Sr3P6O6N8 (P-3), Mn on Sr's site, site 2d at 1/3 2/3 0.12 by r²SCAN with HSE06 band edges (remark: further charges may be stable) => E_ZPL (hole capture, initial charge -2) 4.50 eV, relaxation energy E_rel (hole capture, initial charge -2) 2.02 eV, mean phonon energy ħω for hole capture at q = -2 55 meV, classical barrier for nonradiative hole capture in charge state -2 0.76 eV, vertical emission energy for radiative hole capture by the -2 state 2.48 eV, PL band width W(300 K) for hole capture by the -2 state 0.88 eV
CY3(013) surface (Immm), terminated by half a plane of Y over half a plane of Y, half a plane of C, half a plane of Y, half a plane of Y and Y by r²SCAN+rVV10 => work function 2.97 eV
La2O11Ti4(10-1) surface (C2/c), terminated by O over O and La, from the bulk band edges by r2SCAN meta-GGA => ionization energy 7.16 eV
O2Si(110) surface (Cc), terminated by O over Si and, on the other side, terminated by O over SiO by r2SCAN meta-GGA => average surface formation energy 1.39 J/m2, filled surface-state position with respect to the VB maximum 3.60 eV, energy of the lowest unoccupied surface state below the CBM 0.95 eV, average tensile surface stress (τ11 + τ22)/2 0.2 N/m; vs expt.: O2Si (amorphous): mean surface energy 0.26 J/m² (296 K, total surface energy, anhydrous, heat of solution)